Computed values

Within r2SCAN, Sn3Ge2 [Cm] is found to have a density of states within about 0.2 eV of the Fermi level of 0.395 states/eV per atom. Within rSCAN, FePt$_{6}$Zn [P4/mmm] is found to have a density of states within about 0.2 eV of the Fermi level of 0.698 states/eV per atom, a spin polarisation near the Fermi level of 7.52 % and a largest spin moment on one atom of 3.460 μB. Zr$_{6}$GaP$_{2}$ [P-62m] (+3% equibiaxial strain in (0001), other strain components zero) was studied in r2SCAN+D3(BJ)-ATM+SOC, where its density of states within about 0.2 eV of the Fermi level equals 0.303 states/eV per atom, its energy relative to the unstrained cell equals 33.73 meV/atom and its mean in-plane stress, positive in tension equals 8.816 GPa. Within r2SCAN, Ag$_{2}$ZnGeTe$_{4}$ [I-42m] is found to have a density of states within about 0.2 eV of the Fermi level of 0.060 states/eV per atom. Mo₂ReS₄Se₂ [Cm, No. 8] (-1.5% biaxial strain in the (001) plane) was studied in rev-vdW-DF2 (remark: doubtful: the average over energy may be far from the value at the Fermi level itself, and can even change the other way), where its density of states within about 0.2 eV of the Fermi level equals 0.520 states/eV per atom. VIr$_{4}$Ni$_{3}$ [I4/mmm] was studied in PBEsol, where its density of states within about 0.2 eV of the Fermi level equals 1.146 states/eV per atom, its shear modulus (Hill average) equals 149.4 GPa, its Young's modulus (Hill average) equals 385.5 GPa, its elastic constant C11 equals 480.0 GPa, its elastic constant C12 equals 227.7 GPa and its elastic constant C13 equals 238.5 GPa. Within r2SCAN, Ag3In2 [P-3m1] is found to have a density of states within about 0.2 eV of the Fermi level of 0.252 states/eV per atom. Within v2-sregTM, Ti$_{3}$Nb$_{2}$Ru$_{3}$ [Cmmm] (strained +1.5% in shear between [010] and [100]) is found to have a density of states within about 0.2 eV of the Fermi level of 0.732 states/eV per atom. Sc$_{4}$AsSb$_{2}$Bi [P2/m] was studied in HSE06, where its density of states within about 0.2 eV of the Fermi level equals 0.102 states/eV per atom. NiAu$_{2}$In$_{3}$ [P3m1] was studied in PBEsol, where its density of states within about 0.2 eV of the Fermi level equals 0.402 states/eV per atom. TiNb$_{3}$W$_{3}$Al [R3] (under uniaxial strain of -0.75% in the [11-20] direction) was studied in r2SCAN, where its density of states within about 0.2 eV of the Fermi level equals 0.555 states/eV per atom, its energy relative to the unstrained cell equals 0.755 meV/atom and its uniaxial stress, positive in tension equals -1.971 GPa. Within r2SCAN+D3(BJ), Hf$_{3}$S$_{5}$Te [P3m1] (+1.2% (0001) biaxial strain) is found to have a density of states within about 0.2 eV of the Fermi level of 0.187 states/eV per atom, an energy relative to the unstrained cell of 2.771 meV/atom and a mean in-plane stress, positive in tension of 1.773 GPa. Within r2SCAN, HfIr3 [Pm-3m] is found to have a density of states within about 0.2 eV of the Fermi level of 0.663 states/eV per atom, a mean Fermi velocity of 5.067 10⁵ m/s, a shear modulus (Hill average) of 168.9 GPa, a Young's modulus (Hill average) of 426.7 GPa, an elastic constant C11 of 449.0 GPa and an elastic constant C12 of 226.1 GPa. CdAg$_{3}$ [C2/m] was studied in r2SCAN, where its density of states within about 0.2 eV of the Fermi level equals 0.242 states/eV per atom, its mean Fermi velocity equals 13.10 10⁵ m/s and its energy relative to the Pm-3m structure equals 8.55 meV/atom. Ti$_{5}$Pt$_{4}$Al [P4/mmm] was studied in PBEsol, where its density of states within about 0.2 eV of the Fermi level equals 1.120 states/eV per atom. Within WC, AuInSn$_{4}$ [I-4m2] (in the unit cell of AuAgSn$_{4}$) is found to have a density of states within about 0.2 eV of the Fermi level of 0.518 states/eV per atom. Within rev-vdW-DF2, Re2MoTe6 [C2/m] (at 8 GPa) is found to have a density of states within about 0.2 eV of the Fermi level of 0.469 states/eV per atom. In the lab, unstrained MnSn2 (tetragonal, I4/mcm) shows an ordered moment of 2.33 μB (for Mn, 4.2 K). Within PBEsol, MnSn$_{2}$ [I4/mcm] (+2.4% (110) biaxial strain) is found to have a density of states within about 0.2 eV of the Fermi level of 0.581 states/eV per atom, a spin polarisation near the Fermi level of -25.07 %, a largest spin moment on one atom of 2.416 μB, an energy relative to the unstrained cell of 12.50 meV/atom and a mean in-plane stress, positive in tension of 4.331 GPa. AgCu$_{2}$GaTe$_{4}$ [I-42m] (+1% (001) biaxial strain) was studied in PBEsol, where its density of states within about 0.2 eV of the Fermi level equals 0.571 states/eV per atom, its energy relative to the unstrained cell equals 0.596 meV/atom and its mean in-plane stress, positive in tension equals 0.459 GPa. Within r2SCAN, Nb$_{7}$Si [I4/mmm] is found to have a density of states within about 0.2 eV of the Fermi level of 1.058 states/eV per atom. Within OFR2, ε-Ag$_{3}$Sn [Pmmn] (strained +1.5% in shear between [010] and [001]) is found to have a density of states within about 0.2 eV of the Fermi level of 0.285 states/eV per atom. OsO$_{3}$ [P6/mmm] was studied in PBEsol+SOC, where its density of states within about 0.2 eV of the Fermi level equals 0.483 states/eV per atom and its mean Fermi velocity equals 5.828 10⁵ m/s. Within HSE06, Pt$_{4}$Ni [I4/mmm] is found to have a density of states within about 0.2 eV of the Fermi level of 0.652 states/eV per atom and a largest spin moment on one atom of 1.292 μB. Within PBEsol, Co$_{2}$AuSn [P4/mmm] (-1% (100) biaxial strain) is found to have a density of states within about 0.2 eV of the Fermi level of 0.799 states/eV per atom, a mean Fermi velocity of 2.090 10⁵ m/s, a spin polarisation near the Fermi level of -62.35 %, a largest spin moment on one atom of 0.658 μB, an energy relative to the unstrained cell of 2.695 meV/atom and a mean in-plane stress, positive in tension of -3.171 GPa.